## monoclinic HfO2 (P21/c), Sr on Hf's site next to interstitial Cu, charge 0, spin 1/2, about C1 symmetry, nucleus: Hf with 7 O at 2.04 to 2.24 Å and 1 Cu at 2.55 Å, 2.55 Å from the atom with the most spin
DD-PBE0 on HSE06 geometries results
remark: hardly checked against measurements for such a metal; the isotropic part lacks core polarization
isotropic ¹⁷⁷Hf hyperfine coupling a: -5.70 MHz
axial ¹⁷⁷Hf hyperfine coupling b (A∥ = a + 2b): -0.29 MHz

## first transition state in the aqueous oxidation of the Si-Ge bond of Si(OH)2F-GeH3 (a cluster model of SiGe) by peracetic acid, 3 further explicit waters, etchant at 1 mol/L, multistep oxidation; at this point: Si-O forms and H transfer
ωB97M-V/SMD//B3LYP-D4 results
Si-Ge Wiberg bond order (bond to the leaving group): 0.89
intrinsic atomic orbital charge on the central Si: 1.58 e
intrinsic atomic orbital charge on the leaving Ge: 0.14 e
Si-O Wiberg bond order (forming bond): 0.21

## H elimination from adsorbed cyclo[CH2CH2CH2CH2CH2CH2] to cyclo[CH2CH2CH2CH2CH2CH]* and H* on the C54-TiSi2(131) surface terminated by both Si and Ti (axes a < b < c)
RPBE//rev-vdW-DF2 results
activation barrier from the adsorbed reactant: 1.20 eV
energy of the transition state relative to the gas-phase reactant: 1.25 eV

## N vacancy in the near-interface region of Si3N4 on polar-face Al0.25Ga0.75N, 1.5 Å into the amorphous Si3N4 from interface 1, the metal face, (0001), of Al0.25Ga0.75N against Si3N4, total charge +1, reaction: the N vacancy + H2 → 2 H on its cations
r²SCAN + harmonic transition-state theory results
remark: one path at one site in one model; the bonds that change differ from those named; only H's modes are counted; no tunnelling; not checked against measurements
kinetic isotope effect on the forward rate, hydrogen over deuterium (at 125 °C): 2.7
kinetic isotope effect on the forward rate, hydrogen over deuterium (at 400 °C): 2.2
kinetic isotope effect on the reverse rate, hydrogen over deuterium (at 125 °C): 2.1
kinetic isotope effect on the reverse rate, hydrogen over deuterium (at 400 °C): 1.7

## the reaction SiHBr3* → SiHBr2* + Br* on Si-terminated hexagonal MoSi2(10-11)
harmonic transition-state theory on r²SCAN+rVV10//rev-vdW-DF2 results
remark: the same calculation in rev-vdW-DF2 missed its lab check on barriers; the surface itself rearranges; a bond is so stretched that an adsorbate may be little more than its pieces; the saddle is mainly another motion than the bond's breaking; further bonds break past the saddle
log10 of the backward rate constant in s⁻¹ (300 °C, per site at unit coverages): -2.8

## Si DB backed by three Si atoms near the Si(001)/HfO2 interface, 0.7 Å into the Si from interface 2, the lower (001) face of Si against HfO2, total charge 0, reaction: Si-H + NH3 → Si-NH2 + H2
RPBE + transition-state theory with a kT/h prefactor results
remark: one path at one site in one model; an end point may not be fully relaxed; more than one step, with one saddle converged; the products have a lower arrangement; not checked against measurements
log10 of the zero-point-corrected reverse rate per second (at 125 °C): -1.4
log10 of the zero-point-corrected reverse rate per second (at 400 °C): 4.7

## monoclinic ZrO2 (P21/c), Sc on Zr's site next to Sc on Zr's site, charge -1, spin 1/2, about C1 symmetry, nucleus: O with 2 Zr at 2.02 to 2.13 Å and 1 Sc at 2.06 Å, 2.79 Å from the atom with the most spin
DD-PBE0 on HSE06 geometries results
remark: this charge is never the stable one
isotropic ¹⁷O hyperfine coupling a: -4.78 MHz
axial ¹⁷O hyperfine coupling b (A∥ = a + 2b): -4.85 MHz
quadrupole coupling eQVzz/h of ¹⁷O: 0.58 MHz
net spin on the atom (in its Voronoi cell): 0.027 electrons

## amorphous SiO2 with 4.1 OH per nm², reaction O-H* + O-SiMe(OMe)2* → (O)2SiMe(OMe)* + MeOH (later ligand exchange; following O-H* + SiMe(OMe)3 → O-SiMe(OMe)2* + MeOH; the grafted Si is bonded to one O of the surface), 1.45 nm² cell
r²SCAN+rVV10 results
remark: one patch of a glass that a learned potential made
H-O distance at the transition state (a bond that the reaction forms, shorter of two): 1.20 Å
H-O distance at the transition state (a bond that the reaction forms, longer of two): 1.28 Å
Si-O distance at the transition state (a bond that the reaction forms): 1.93 Å
O-H distance at the transition state (a bond that the reaction breaks, shorter of two): 1.15 Å
O-H distance at the transition state (a bond that the reaction breaks, longer of two): 1.17 Å
Si-O distance at the transition state (a bond that the reaction breaks): 1.79 Å

## rutile TiO2 (P42/mnm, #136), Y_Ti center, charge 0, spin 1/2, about C1 symmetry, nucleus: O with 3 Ti at 1.92 to 2.05 Å, 2.75 Å from the atom with the most spin
DD-PBE0 on HSE06 geometries results
isotropic ¹⁷O hyperfine coupling a: -4.33 MHz
axial ¹⁷O hyperfine coupling b (A∥ = a + 2b): -5.29 MHz
net spin on the atom (in its Voronoi cell): 0.030 electrons

## O vacancy in the near-interface region of SiO2 on polar-face 4H-SiC, 3.1 Å into the amorphous SiO2 from interface 1, the Si face, (0001), of 4H-SiC against SiO2, total charge 0, reaction: Si-Si + NH3 → Si-NH2 + H-Si
HISS results
remark: one path at one site in one model; the bonds that change differ from those named; an end point may not be fully relaxed; the products have a lower arrangement; not checked against measurements
energy of the final state relative to the neutral site alone and NH3 in the gas: -0.07 eV

## amorphous sp²-BN, reaction B-N + H2S → B-SH + H-N of one molecule with one B-N bond, at one 1.41 Å bond picked for a low transition state, with the attacked B bonded to 3 N, and the leaving N to 3 B at angles of 112° and 123° to the bond
r²SCAN on r²SCAN+rVV10 geometries results
remark: the same calculation in r2SCAN+rVV10 missed its lab check on reaction energies; the glass is a bond-switching model; other bonds change too; the attacked bond doesn't fully break
reaction energy (from the free gas and the empty glass, negative if favourable): 0.57 eV

## tetragonal (P42/nmc) HfO2 with La on 12.5% of the cation sites and Mo on 6.25% of the cation sites, stress-free, one quasi-random Hf26La4Mo2O64 cell
r²SCAN+rVV10 results
remark: not checked against measurements; the tetragonal cell is distorted, and is tetragonal only on average
Hill bulk modulus: 187 GPa
Hill shear modulus: 60 GPa